Computed values

(0001)-oriented rhombohedral antimony surface, 11.1 Å film by PBEsol+SOC (remark: doubtful) -> density of states within about 0.2 eV of the Fermi level 0.082 states/eV per atom
(112̄0)-oriented ordered In₀.₄Al₀.₆As₀.₈Sb₀.₂ surface in R3m, No. 160, 8.4 Å film by LDA -> electron affinity 4.2 eV
Co, (001) film, about 14 Å thick, with Fe for the outermost Co by PBE -> density of states within about 0.2 eV of the Fermi level 1.159 states/eV per atom, spin polarisation near the Fermi level -69.25 %, largest spin moment on one atom 2.683 μB
TaNbCo4 in F-43m, neutral Co-on-Ta antisite, 24-atom cell, from the pure elements by MACE-MPA-0 (machine-learned potential) -> defect formation energy 0.6 eV